First-principles data

## α-cristobalite SiO2(101) with 4.9 single silanols per nm², after adsorbing 3.7 HF per nm², reaction HF(g) → HF(surface, split or whole), 1.63 nm² cell
(RPA+rSE)@PBEsol//r2SCAN+rVV10 results
remark: not checked against measurements
ΔE_r averaged over coverage from 0 to this value: -0.90 eV

## amorphous InGaZnO4 (cooled at 3 K/ps), O atom (bonded to 2 In and 1 Ga; to 2 In, 1 Ga and 1 Zn without the defect; 3.67 Å from the defect) at an O vacancy (charge +2; the missing O was bonded to 2 Ga and 1 Zn; nearest metals Ga at 1.9 Å, Zn at 1.9 Å, Ga at 2.0 Å, Zn at 3.2 Å and Zn at 3.3 Å)
HSE06 on r2SCAN geometries results
remark: such values missed their lab check; a learned potential made the glass
¹⁷O quadrupole coupling C_Q (eQV_zz/h): 4.46 MHz